1. ordered Hf0.8Zr0.2N(010) surface [Immm], 4.5 Å film: PBE (remark: doubtful) mean density of states in a window of roughly ±0.2 eV centred on EF 0.467 states/eV per atom
2. fcc copper: PBE mean density of states in a window of roughly ±0.2 eV centred on EF 0.293 states/eV per atom, mean Fermi velocity ⟨vF⟩ 11.08 10⁵ m/s